Simulation summary

compound; symmetry; system; theory; remark; As 3d core-level shift relative to the perfect crystal [eV]
zinc-blende GaAs; F-43m; Te on As's site, charge +1, atom: As with 4 Ga at 2.43 to 2.46 Å, 4.1 Å from the defect; HSE06 ΔSCF on r2SCAN geometries; "such values missed their lab check; one k-point can split like atoms by about 0.3 eV"; 0.28